First-principles data

formula, space group, case, theory, K0 [GPa]
cubic CdPd7, Fm-3m, -, r²SCAN, 170
tetragonal Mg4Eu3Sr, P4/mmm, -, GGA-PBEsol, 24
Co2Pd2Fe, I4mm, -, PET-OMat-S (machine-learned potential), 169
tetragonal Al5NiRu5Nb, I-4m2, -, r²SCAN, 219
orthorhombic BiIn2Se, Imma, -, GGA-PBEsol, 53
cubic Rb3N, Pm-3m, -, CHGNet 0.3.0 (machine-learned potential), 7
rhombohedral Bi2InSe4, R-3m, -, GFN1-xTB (tight binding), 51
orthorhombic NiGd2SrO5, Immm, -, rigid-ion Morse (force field), 107
tetragonal MoTi3C4, I4/mmm, -, PET-OMAD-S (machine-learned potential), 268
orthorhombic AgAuZr2, Pmma, -, PET-OMAD-S (machine-learned potential), 122
orthorhombic PbCu2Te3, Imm2, under an applied pressure of 2 GPa, PET-OMat-S (machine-learned potential), 53
tetragonal Zn2CoMn, I4/mmm, -, GGA-PBEsol, 145